First-principles data

Task: estimate the DFT (r2SCAN) result for O on N's site in a stack of monoclinic HfO2(001) between TaN(001) electrodes (outermost electrode layer at interface 1, site coordinated by 5 Ta, 7.5×10¹³ cm⁻²) (remark: one site in one model).
Answer: nearest-neighbour distance of the O atom (O–Ta) 2.11 Å